r²SCAN run on Ta2FeOsAl2 in Cmcm finished: atomic volume = 14.8 Å³/atom
r²SCAN run on HfW2N4 in Pbcn finished: atomic volume = 11.2 Å³/atom
r2SCAN+rVV10 run on tetragonal KBeSb in P4/nmm finished: atomic volume = 25.3 Å³/atom
r²SCAN run on tetragonal Mn4Ir5Au3Al2 in P4mm finished: atomic volume = 14.7 Å³/atom
r²SCAN run on orthorhombic SrGa2SeS3 in Fddd finished: atomic volume = 24.5 Å³/atom
r²SCAN run on monoclinic HfZr3I4F12 in C2/m finished: atomic volume = 21.6 Å³/atom
r²SCAN run on WMoS4 in P-6m2 finished: atomic volume = 19.0 Å³/atom
HSE06 run on rhombohedral tin sesquioxide in R3m finished: atomic volume = 13.8 Å³/atom